Simulation summary

- PbZn5Te6 [No. 156]: SevenNet-0 (machine-learned potential) (remark: without LO-TO splitting) highest optical phonon frequency at Γ 165 cm⁻¹
- HfNi3 [No. 59]: DFT (PBEsol) lowest ω_opt(Γ) (< 0 if imaginary) 106.3 cm⁻¹
- Al6Si5 [No. 167], +2% uniaxial strain along [0001]: PET-OMat-S (machine-learned potential) mean atomic volume 19.6 A^3/atom
- W2Ir3Co3 [P-6m2]: DFT (PBEsol) mean density of states in a window of roughly ±0.2 eV centred on EF 0.699 states/eV per atom, spin polarization ratio near the Fermi energy 9.45 %, maximum spin magnetic moment on a single atom 0.525 Bohr magnetons